DFT results

We ran r2SCAN meta-GGA on Rh substituting for Cu in ilmenite-type CuVO3 in R-3 (1 in 8) and found that its substitutional energy is 1.0 eV.

We ran DFT (PBEsol) on Si substituting for As in CuAsSe in Pnma (1 in 8) and found that its substitutional energy is -0.2 eV.

When Sn substituting for In (site 2 of 2) in Ca9In3O2 in P-3m1 (1 in 6) is calculated with DFT (PBEsol), the substitutional energy is -1.0 eV.

We ran DFT (PBEsol) on Zn substituting for Rh in Rh2Pt9Au in P4/mmm (1 in 4) and found that its substitutional energy is -1.4 eV.

We ran r²SCAN+SOC on Si substituting for Sb (site 1 of 3) in Sr2Ni3AuSb4 in C222 (1 in 12) and found that its substitutional energy is 0.2 eV.

We ran vdW-DF3-opt2 on a substitutional iodine impurity at the selenium site (3-fold site) in a sheet of HfSe3 (substitution level 1/48) (remark: doubtful: it includes the strain energy of another functional's geometry) and found that its substitutional energy is 0.0 eV.

When a substitutional lead impurity at the indium site (6-fold site) in In3S4 in I4_1/amd, no. 141 (substitution level 1/12) is calculated with r2SCAN meta-GGA, the substitutional energy is -0.1 eV.

We ran DFT-LDA on a substitutional antimony impurity at the selenium site in a sheet of Se6Sn2Zr (substitution level 1/24) (remark: doubtful: it includes the strain energy of another functional's geometry) and found that its substitutional energy is 0.9 eV.

We ran DFT (PBEsol) on a substitutional ruthenium impurity at the tantalum site in Ba3LiO9Ta2 in P-3m1, no. 164 (substitution level 1/6) and found that its substitutional energy is 5.1 eV.

We ran DFT (PBEsol) on a substitutional phosphorus impurity at the boron site in B6Co21Ga2 in Fm-3m, no. 225 (substitution level 1/6) and found that its substitutional energy is -0.6 eV.

When Ir substituting for Co in InCoSb in F-43m (1 in 8) is calculated with HSE06 hybrid DFT, the substitutional energy is -1.2 eV.

We ran DFT (PBEsol) on a substitutional silicon impurity at the indium site (site 3 of 3) in As6Ga5In3P2 in P1, no. 1 (substitution level 1/6) (remark: doubtful) and found that its substitutional energy is 0.6 eV.